We ran DFT (r2SCAN) on Ba2Sc3Sn2O2(107) surface [I4/mmm, no. 139] and found that its workfunction is 2.40 eV.

We ran DFT (r2SCAN) on the (111) surface of Nb4WReB4 [P4/m] and found that its surface energy σ is 3.48 J/m².

We ran a learned potential, on slabs that it relaxed and DFT didn't on CsAgHfTeSe2 [Cmcm, no. 63] and found that its weighted surface energy ⟨γ⟩ from the Wulff construction (slabs optimised with an ML potential, not with DFT) is 0.39 J/m², its area fraction of the dominant facet family in the Wulff shape (MLIP-relaxed slabs, no DFT relaxation) is 30 %, its equilibrium morphology flatness from MLFF-optimised slabs without DFT re-optimisation is 1.01, its elongation of the equilibrium crystal shape from slabs relaxed with a machine-learned potential rather than DFT is 1.24 and its Wulff particle sphericity Ψ (surface slabs relaxed by a machine-learning force field, not DFT) is 0.94.

We ran DFT (r2SCAN) on Mg2In2O5 [Pbam, no. 55] and found that its heat of formation is -2.26 eV/atom.

When CsRh40Te8 [P4/mmm, no. 123] is calculated with r2SCAN+rVV10, the net magnetic moment μ is 0.00 μB/atom.

When FeTi2O6 [P42/mnm, no. 136] is calculated with r2SCAN+U, the net magnetic moment μ is 0.00 μB/atom.

When ZrSnSe(001) surface [P4/nmm, no. 129] is calculated with DFT (r2SCAN), the surface energy σ is 0.60 J/m².

When PdTi7Ge16O48 [P2, no. 3] is calculated with hybrid DFT (HSE06), the V/N is 12.8 Å3/atom.

When W2MoN3 [P4mm, no. 99] is calculated with DFT (r2SCAN), the modulus of rigidity (G) is 232 GPa and the modulus of elasticity in tension is 573 GPa.

We ran DFT (r2SCAN) on Ag3Zn4(12-30) surface [P63/m, no. 176] and found that its surface energy σ is 0.85 J/m².

When Cs6Cu3FeTa2Se4S8 [Fddd] is calculated with DFT (r2SCAN), the density is 4.34 g/cm³, the ΔE vs. competing phases is 31 meV atom⁻¹, the atomisation energy per atom is 4.06 eV/atom and the density of states at the Fermi level is 0.16 per eV per atom.

We ran RPBE on Ca2YAu3(010) surface [Cmmm, no. 65] and found that its DFT-RPBE adsorption energy E_ads of N is 0.20 eV.

When TaRu3 [Pm-3m, no. 221] is calculated with DFT (r2SCAN), the root mean square Fermi velocity is 5.96 10⁵ m/s, the unscreened plasma frequency along a is 7.90 eV, the ħω_p,b is 7.90 eV and the Drude plasma frequency for E ∥ c is 7.90 eV.

We ran DFT (r2SCAN) on NaLi4Ti10B24 [P6/mmm, no. 191] and found that its net magnetic moment μ is 0.00 μB/atom.

When InGaO3 II is calculated with DFT (r2SCAN), the heat of formation is -1.96 eV/atom.

When CaPtSi [P213, no. 198] is calculated with DFT (r2SCAN), the V/N is 21.3 Å3/atom.

When Sr2Cd2As3 [C2/m, no. 12] (elements: metals) is calculated with r2SCAN+rVV10, the formation energy of the most stable exchange antisite pair is 2.29 eV.

We ran HSE06, as a correction to r2SCAN on pyrochlore Sc2Si2O7(110) surface (against: GaAs) and found that its IP_HSE06 is 7.54 eV and its electron affinity χ calculated with HSE06 is 1.86 eV.

We ran G₀W₀@r2SCAN (with r2SCAN's spin-orbit coupling added) on Cs2Cd2O3 [P21/c] and found that its theoretical direct bandgap Eg,dir (G0W0 with SOC) is 2.33 eV and its theoretical energy of the minimum direct gap above Eg in G₀W₀ with SO coupling is 0.00 eV.

We ran r2SCAN+rVV10 on CaCd5As2Cl6 [P-3m1, no. 164] and found that its density is 4.20 g/cm³, its ΔE vs. competing phases is 8 meV atom⁻¹ and its atomisation energy per atom is 2.89 eV/atom.

We ran DFT (r2SCAN) on Ti3TaO3N [Pmm2] and found that its net magnetic moment μ is 0.00 μB/atom.

When BaIr4Sb12(110) surface [Im-3, no. 204] is calculated with DFT (r2SCAN), the surface energy σ is 0.71 J/m².

We ran r2SCAN+rVV10 on Sr2Ca2Be3(SO4)F12 [P-4, no. 81] and found that its density is 3.65 g/cm³, its ΔE vs. competing phases is 22 meV atom⁻¹ and its atomisation energy per atom is 5.44 eV/atom.

When the (001) surface of Ta2VTe2 [I4/mmm] is calculated with r2SCAN+rVV10, the surface energy σ is 0.25 J/m².